Simulation summary

We ran LDA on Cd₄PbTe₅ [No. 166] (remark: doubtful) and found that its electronic density of states near the Fermi level (within about 0.2 eV) is 0.348 states/eV per atom. When MnCo₂In [No. 225] is calculated with r²SCAN, the electronic density of states near the Fermi level (within about 0.2 eV) is 0.986 states/eV per atom, the avg. Fermi velocity v_F is 2.998 10⁵ m/s, the spin polarisation near the Fermi level is -56.95 % and the max. atomic spin moment m_s is 3.475 μ_B. When Ag4Mg5Tl [P4/mmm] (+4.5% biaxial strain in the (001) plane, other dimensions held) is calculated with r²SCAN, the electronic density of states near the Fermi level (within about 0.2 eV) is 0.305 states/eV per atom and the direction-averaged in-plane stress σ_ip (positive for tension) is 4.736 GPa. When LaNbB₄ [No. 191] is calculated with LDA, the electronic density of states near the Fermi level (within about 0.2 eV) is 0.157 states/eV per atom. We ran r²SCAN on TiWCN [No. 160] and found that its electronic density of states near the Fermi level (within about 0.2 eV) is 0.315 states/eV per atom and its avg. Fermi velocity v_F is 6.533 10⁵ m/s. We ran BLYP on Au₆InSn₂ [No. 12] and found that its electronic density of states near the Fermi level (within about 0.2 eV) is 0.333 states/eV per atom. When LaCo [No. 194] is calculated with PBEsol+SOC, the electronic density of states near the Fermi level (within about 0.2 eV) is 0.707 states/eV per atom, the max. atomic spin moment m_s is 0.689 μ_B and the maximum on-site orbital magnetic moment (absolute value) is 0.027 μ_B. When Au₂GeSe₃ [No. 44] is calculated with r²SCAN, the electronic density of states near the Fermi level (within about 0.2 eV) is 0.261 states/eV per atom.